Within r2SCAN+rVV10, a tetragonal CH5B9Br5Cs(001) slab (space group P4/nmm) (outermost layer a half-occupied layer of Cs, subsurface Br) is found to have a tensile surface stress averaged over directions of 0.0 N/m. The point defect V_{Cd} in defect chalcopyrite CdAl2Te4 (in the growth regime where the defect forms most readily) was studied in r2SCAN+rVV10 with HSE06 band edges, where its formation energy with Fermi level in mid gap equals 0.52 eV. Within HSE06 hybrid DFT, Li on Mg's site in MgO (space group Fm-3m) is found to have a net spin moment (charge +1) of 2 μB, a net spin moment (charge 0) of 1 μB and a net spin moment (charge -1) of 0 μB. The point defect V_{Mg} in orthorhombic calcium magnesium oxide (Ca3MgO4) (space group Cmmm) was studied in r2SCAN with HSE06 band edges, where its zero phonon line (electron capture at charge -1) equals 4.28 eV, its relaxation energy (electron capture at charge -1) equals 1.06 eV, its mean phonon energy (electron capture at charge -1) equals 52 meV, its lower bound on the Huang Rhys factor (electron capture at charge -1) equals 20.4, its classical barrier to nonradiative capture (electron capture at charge -1) equals 2.43 eV and its emission peak if radiative (electron capture at charge -1) equals 3.22 eV. A disordered solid solution of Nb1.875Fe0.125O5 (space group C2/c) was studied in r2SCAN meta-GGA, where its volume equals 11.9 Å³/atom. monoclinic ordered In0.75Ga0.25N (space group Cm) was studied in r2SCAN meta-GGA, where its nearest neighbours (Ga–N) equals 1.97 Å and its nearest neighbours (In–N) equals 2.11 Å. Within r2SCAN with HSE06 band edges, the point defect V_{Se} in trigonal ordered ZnSe0.5S0.5 (space group P3m1) (in the growth regime where the defect forms most readily) is found to have a formation energy with Fermi level at valence band top (charge +2) of -0.48 eV, a formation energy with Fermi level at valence band top (charge +1) of 1.13 eV, a formation energy with Fermi level at valence band top (charge 0) of 1.75 eV, a formation energy with Fermi level at valence band top (charge -1) of 4.39 eV and a formation energy with Fermi level at valence band top (charge -2) of 6.70 eV. The point defect V_{S}^× in monoclinic Sr2P2S6 (space group P2_1/c) (in the sulfur-rich limit, 4e position at fractional coordinates 0.36, 0.5, 0.26) was studied in r2SCAN meta-GGA, where its unrelaxed formation energy equals 1.75 eV and its change of net moment equals 0.0 μB.